DFT results

compound	symmetry	system	functional	result
Cu24Al7Bi	Imm2	-	r²SCAN	enthalpy of formation -0.12 eV per atom
luzonite-type InGa3P4	P-43m	(110) surface	r²SCAN	γ_surf 0.83 J m-2